DFT results

Formula & Method & Valence band discontinuity ΔE_v (positive if higher in ScAlN2) [eV] & Conduction band discontinuity ΔE_c (positive if higher in ScAlN2) [eV] \\
\hline
Pmc21 ScAlN2(110) [wurtzite (10-10)] on Pnma SrY2O4(001), fit 2 & r2SCAN+rVV10 with HSE06 band edges & 1.09 & 0.00321 \\